[RPBE ΔSCF on r2SCAN+rVV10 geometries] Mo(110) (clean surface), surface Mo atom (bonded to 10 Mo, and to 2 C of the adsorbate; 0.2 Å above the adsorbate-free surface's top heavy atom; one of 2 alike) beside intact adsorbed Cr(CO)6, coverage 0.89 per nm² (remark: its lab check passed, but had no case like this): core-level Mo 3d5/2 binding energy (from the Fermi level, calibrated to one measured line) = 227.87 eV, core-level Mo 3d5/2 binding-energy shift (relative to the substrate's own line) = -0.03 eV